Computed values

## WO2(C2H3O2)(OH)2(H2O)⁻ (aq), octahedral, singlet, ligand bound by 1 carboxyl O; ligand, in any protonation state: acetate
ωB97M-V/SMD//B3LYP-D4 with 12 explicit outer waters results
total intrinsic atomic orbital (IAO) charge on the outer waters: -0.18 e

## bare MgO(100), surface O atom (bonded to H and 5 Mg; donating an H bond to Br; 0.1 Å above the adsorbate-free surface's top heavy atom) beside reacted HBr (split into Br (on Mg) and H (on O)), coverage 0.71 per nm²
PBEsol ΔSCF on r2SCAN+rVV10 geometries results
remark: its lab check passed, but had no case like this; other products may be lower
E_B(O 1s) (adsorbate-free surface E_vac = 0, calibrated to one experimental line): 536.01 eV
O 1s relative binding energy (substrate line set to zero): 1.97 eV